crystal  system  method  remark  atoms-in-molecules (AIM) charge of the reacting W atom at the transition state [e]  atoms-in-molecules (AIM) charge of the reacting C atom at the transition state [e]  atoms-in-molecules (AIM) charge of the reacting H atom at the transition state [e]
bare W(110)  reaction Hf(NMe2)4 → C8H23HfN4* + H* (by C-H scission; Hf(NMe2)4 = tetrakis(dimethylamido)hafnium) at a full inhibitor layer of (dimethylamino)trimethylsilane (bound by SiMe3(NMe2) → SiC5H14N* + ½ H2; 2.0 per nm²), less one molecule per cell,, 1.48 nm² cell  r²SCAN+rVV10  an unconfirmed saddle  0.18  0.11  -0.14